## silicon dangling bond back-bonded to one oxygen and two germanium atoms near the interface of HfO2/SiO2 on Si0.75Ge0.25(001) biaxially strained to match silicon, 0.4 Å into the Si0.75Ge0.25 from interface 4, the lower (001) face of Si0.75Ge0.25 against SiO2, total charge 0, reaction: Si-H + H2S → Si-SH + H2
r2SCAN+rVV10 results
remark: one path at one site in one model; the products have a lower arrangement; not checked against measurements
reverse barrier: 1.02 eV
reaction energy (negative = exothermic): 0.49 eV

## (101) face of α-cristobalite (SiO2) bearing 4.9 single silanols (≡Si–OH) per square nanometre, reaction In-O-H* + SiH3(NiPr2) → In-O-SiH3* + HNiPr2 (next cycle's ligand exchange; following O-H* + InMe3 → O-InMe2* + CH4 and then O-InMe2* + H2O → O-InMe(OH)* + CH4 and then O-InMe(OH)* + H2O → O-In(OH)2* + CH4; the grafted In is bonded to one O and one OH of the surface), 1.63 nm² supercell
HSE06-D3(BJ)//r2SCAN+rVV10 results
remark: r2SCAN+rVV10 missed its lab check on barriers; a barrierless path may exist; a lower path may exist; other bonds change too; the starting surface has a lower form
reverse activation energy relative to the adsorbed products: 1.55 eV
largest energy rise from any state to any later state along the reaction coordinate, including product desorption: 1.34 eV

## Si(110), with one H on each top Si atom, etch step (*Si)(*SiH)2Si(OH) + H2O(g) + NH3(g) → (*SiH)2Si(OH)2 + *SiH + NH3(g) (H2O breaking the Si-Si back bond, with NH3 as the proton's relay), 1.25 nm² cell
HSE06-D3(BJ)//r2SCAN+rVV10 results
remark: r2SCAN+rVV10 missed its lab check on barriers; a higher saddle may lie on the way; the saddle covers only a later part of the step; the saddle covers only part of the step
reverse activation energy relative to the adsorbed products: 1.33 eV

## clean GaP(110), etch step *GaF + HF(g) → *GaF-F + H (on 1 P) (HF splitting its H-F bond; once the site has reacted with 1 HF), 1.25 nm² surface cell
r2SCAN+rVV10 results
remark: not checked against measurements; other bonds change too; the product isn't quite the equation's
reverse barrier: 1.37 eV

## bare bixbyite Y2O3(111) surface, ligand transfer O* + COF2 → O-COF* + F*, which hands F to a top Y atom (originally bonded to 5 O), 1.94 nm² surface cell
ωB97M-V//r2SCAN+rVV10 results
remark: not checked against measurements; a higher saddle may lie on the way; the saddle covers only a later part of the step; the saddle covers only part of the step
reverse barrier: 1.50 eV

## H-covered InN(0001), reaction Al(CH3)3(g) + H* → Al(CH3)2* + CH4(g) (exchange with a surface group; the molecule's C atom bonds to the surface group's H atom, and the rest of the molecule stays on the surface) at a surface In atom, H on three top atoms in four, 1.30 nm² cell
RPBE//r2SCAN+rVV10 results
remark: not checked against measurements; a carrier lies partly on the slab's underside; the barrier may be largely the molecule's release from another site; the product isn't quite the equation's
reverse activation energy from the adsorbed products: 1.60 eV

## near-interface Si dangling bond with three O back-bonds at SiO2/Si(001), 3.1 Å into the amorphous SiO2 from interface 1, total charge 0, reaction: Si• + HF → Si-F + H
DFT-r2SCAN results
remark: one path at one site in one model; the products have a lower arrangement; not checked against measurements
reverse barrier: 1.61 eV
reaction energy (negative = exothermic): -0.76 eV

## bare GaP(110) surface, reaction Zn (adatom) + Ga (top layer) → Zn (top layer) + Ga (adatom) (an adatom's exchange into the top layer), 1.25 nm² surface cell
RPBE//r2SCAN+rVV10 results
remark: not checked against measurements
reverse barrier: 1.35 eV